[GGA-PBEsol] trigonal ordered In0.5Sc0.5N (P3m1, No. 156): static dielectric constant = 13
[GGA-PBE] cubic ordered BaZr0.5Ti0.5O3 (Fm-3m, No. 225), external pressure of 5 GPa (remark: doubtful): static dielectric constant = 96
[GGA-PBEsol] In3ClBr2 (P-6m2) (remark: doubtful): static dielectric constant = 37
[GGA-PBEsol] Ca3CdO4 (Cmmm), -1% uniaxial strain along [100]: static dielectric constant = 16
[PBE+D3(BJ)] monoclinic aluminium trichloride (C2/m, No. 12), -0.75% isotropic strain within the (001) plane: static dielectric constant = 6
[GGA-PBEsol] rosiaite-type calcium metaantimonate, +1.5% uniaxial strain parallel to [1-100]: static dielectric constant = 10
[GGA-PBE] trigonal TiSiC2 (P3m1, No. 156), -3% uniaxial strain parallel to [0001]: static dielectric constant = 19
[DFT-LDA] w-boron nitride (P63mc, No. 186), +2% uniaxial strain parallel to [1-100]: static dielectric constant = 7 [measured: unstrained BN (phase not stated): static permittivity 7.1 (298 K, from infrared measurement)]
[r²SCAN] rhombohedral PbSi5N8 (R-3m, No. 166), under biaxial strain of +4.5% in the (0001) plane, other dimensions fixed (remark: doubtful): static dielectric constant = 19
[GGA-PBEsol] tetragonal K2HF (P4/mmm, No. 123), under biaxial strain of +3% in the (110) plane, other dimensions fixed: static dielectric constant = 9
[GGA-PBE] cubic boron monoarsenide: static dielectric constant = 10
[GGA-PBEsol] tetragonal lanthanum copper oxyselenide (P4/nmm, No. 129), uniaxial strain ∥ [100]: +2%, transverse dimensions constant: static dielectric constant = 22
[GGA-PBE] hexagonal yttrium monoaluminate (P63/mmc, No. 194): static dielectric constant = 16 [measured: YAlO3 (phase not stated): static permittivity 16 (77 K, at 10 GHz)]
[GGA-PBEsol] monoclinic TiSi3O8 (C2/m, No. 12): static dielectric constant = 26
[GGA-PBEsol] trigonal ScGaAlN3 (scandium gallium aluminum nitride) (P3m1, No. 156): static dielectric constant = 11
[GGA-PBEsol] Sc2O3 (R-3c): static dielectric constant = 20 [measured: Sc2O3 (bixbyite, Ia-3): static permittivity 14]